Q: What does r2SCAN+rVV10 give for the reaction RuO4 → RuO3* + O* at a full inhibitor layer of bis(dimethylamino)dimethylsilane (bound by SiMe2(NMe2)2 → SiC4H12N* + C2H6N*; 1.1 per nm²), less one molecule per cell, on clean (100)-oriented TiN surface (lateral cell area: 1.78 nm²) (remark: not checked against measurements; from a constrained structure, not a true saddle; its electronic state is in doubt; other bonds change too)?
A: The transition-state energy referenced to the reactants at infinite separation is -7.51 eV and the transition-state energy difference between the inhibited and uninhibited surfaces (inhibited − uninhibited, each at its best site) is -0.52 eV.

Task: estimate the rev-vdW-DF2//r2SCAN+rVV10 result for the reaction N-H* + MoO2Cl2 → N-MoO2Cl* + HCl on AlN(0001) fully covered by NH2 and NH3 in a 3:1 ratio, one per top Al site (lateral cell area: 1.00 nm²) (remark: r2SCAN+rVV10 missed its lab check on barriers; a higher saddle may lie on the way; a lower path may exist; includes a surface proton's move; other bonds change too; the polar slab has an unscreened field; the saddle may be that of another motion).
Answer: activation energy from the adsorbed state 0.66 eV

Task: estimate the transition-state theory on rev-vdW-DF2//r2SCAN+rVV10 result for the reaction SiMe3(NMe2) → SiMe3* + NMe2* (SiMe3(NMe2) = (dimethylamino)trimethylsilane) on bare amorphous Al2O3 surface (10 Pa gas pressure, 1.11 nm² cell) (remark: this method missed its lab check on sticking probabilities; one patch of a glass that a learned potential made; the product can fall back, so it assumes a further step that takes 1 s).
Answer: common logarithm of the net per-site reaction rate in s⁻¹ at 150 °C, competition from other reactions ignored 3.9, common logarithm of the net per-site reaction rate in s⁻¹ at 250 °C, competition from other reactions ignored 3.3, common logarithm of the net per-site reaction rate in s⁻¹ at 350 °C, competition from other reactions ignored 1.3 and common logarithm of the net per-site reaction rate in s⁻¹ at 450 °C, competition from other reactions ignored -0.8

Task: estimate the HSE06 ΔSCF on r2SCAN+rVV10 geometries result for an O atom (bonded to S, and to Si of the surface; one of 2 alike) of intact adsorbed SO2 on bare Si(100) p(2×2) surface with tilted dimers (surface coverage 0.85 nm⁻²) (remark: not checked against measurements).
Answer: O 1s binding energy shift relative to O bonded to S in gas-phase SO2 -3.16 eV

Task: estimate the HSE06 on r2SCAN geometries result for Cu interstitial in a-In2O3 (charge state +1, EF at midgap, averaged over the lowest-energy site of each cell) (remark: not checked against measurements; a learned potential made the glass; charge or spin leaves the guest in some cells; an electronic state is unsure).
Answer: solution energy relative to a free Cu atom -3.82 eV

Task: estimate the a collision-limit estimate on PBE0-D3(BJ) result for the gas-phase reaction AlH3(OMe2) → AlH3 + Me2O (remark: not checked against measurements).
Answer: upper-bound log10 k(p→∞) at 200 °C, with k in s⁻¹ 6.3, upper-bound log10 k(p→∞) at 300 °C, with k in s⁻¹ 8.1 and upper-bound log10 k(p→∞) at 400 °C, with k in s⁻¹ 9.4

Q: What does ωB97M-V//ωB97X-D3(BJ) give for anion dissociation (MnBr(CO)3⁻ → Mn(CO)3 + Br⁻, gas phase) (remark: not checked against measurements; the double hybrid and the other functionals disagree)?
A: The E_diss at 0 K is 2.26 eV.

Task: estimate the optB88-vdW//rev-vdW-DF2 result for the reaction Al(C2H5)2(Cp)* → Al(C2H5)(Cp)* + C2H5* on Al-terminated θ-CuAl2(001) (remark: this method puts whole depositions too far uphill; a bond is so stretched that an adsorbate may be little more than its pieces).
Answer: ΔE_rxn (species adsorbed separately) -0.44 eV

Q: What does HSE06 give for Re on W's site beside an adatom of H in free-standing monolayer 2H-WSe2 (remark: the same atoms are lower as another defect; such sites, shapes and spins missed their lab check)?
A: The total spin magnetization for charge state +2 is 0.0 μB, the nearest-neighbor Re–Se distance in charge state +2 is 2.48 Å, the QB(Re) at q = +2 is 0.66 e, the nearest-neighbor H–Se distance in charge state +2 is 1.71 Å, the H height above the top atomic layer in charge state +2 is 0.15 Å and the QB(H) at q = +2 is -0.07 e.

Q: What does one-shot HSE06 on r2SCAN+rVV10 orbitals and geometries give for a freestanding (111)-oriented ZrO2 thin film 5 cation layers thick, cut from the ferroelectric orthorhombic Pca2_1 phase ([001] polar axis, 1 N per 46 Å² cell replacing O on the positive side, each paired with one H⁺ added to the negative side) (remark: not checked against measurements)?
A: The surface energy (mean of both faces, relative to the crystal and free NH3 and H2O at 0 K) is 1.34 J/m², the energy above the monoclinic bulk (space group P21/c), with NH3 and H2O referenced to the free molecules at 0 K is 445.2 meV per cation, the E(parent bulk) − E(monoclinic P21/c bulk) is 62.4 meV per cation and the total-energy change from the pristine slab per charge pair introduced at the surfaces, with NH3 as reactant and H2O as product (negative = exothermic) is 0.543 eV.

Q: What does r2SCAN+rVV10 give for the reaction O-Hf(OEt)3* + H2O → O-Hf(OH)(OEt)2* + EtOH (co-reactant's ligand exchange; following O-H* + Hf(OEt)4 → O-Hf(OEt)3* + EtOH; the grafted Hf is bonded to one O and one OH of the surface) on α-cristobalite SiO2(101) with single silanols (one OH per surface Si) at 4.9 per nm² (1.63 nm² slab cell) (remark: this method missed its lab check on barriers)?
A: The activation barrier relative to the adsorbed state is 0.39 eV, the apparent barrier referenced to separated reactants is -0.53 eV, the reverse barrier height with respect to the products in their adsorbed state is 0.19 eV and the energetic span of the reaction path, desorption included (largest rise from any state to a later one) is 1.41 eV.

Q: What does RPBE//rev-vdW-DF2 give for the reaction Al(Me-amd)Cl2* → AlCl2* + Me-amd* on Al-terminated RuAl(100) (Me-amd: N,N'-dimethylacetamidinate)?
A: The activation energy (Ea) relative to the adsorbed reactant state is 1.27 eV and the transition-state level on the energy profile, with the gas-phase reactant as zero is 0.42 eV.